CuSn₁₅Te₁₆(02-21) slab (space group R3m, rhombohedral) by r²SCAN+rVV10 -> E_surf 0.35 J m⁻²
Mg2ZnP2 (space group P3m1), (0001) surface by r²SCAN -> E_surf 0.71 J m⁻²
LaCoSb₂(101) slab (space group P4/nmm, tetragonal) by r²SCAN -> E_surf 0.79 J m⁻²
Ca₇YF₁₆(111) slab (space group Fm-3m, cubic) by r²SCAN -> E_surf 0.41 J m⁻²
κ-Co₃AlC(100) slab by r²SCAN -> E_surf 2.05 J m⁻²
MgZn4S5 (space group P3m1), (11-21) surface by r²SCAN -> E_surf 0.60 J m⁻²
MoP (space group P-6m2), (10-10) surface by r²SCAN -> E_surf 2.29 J m⁻²
potassium tetraselenotungstate(210) slab (space group Pnma, orthorhombic) by r²SCAN+rVV10 -> E_surf 0.25 J m⁻²